YTiB4 in P6/mmm by HSE12 → calculated band gap 0.0 eV
β-silyl rubidium by r²SCAN → volume 18 Å³/atom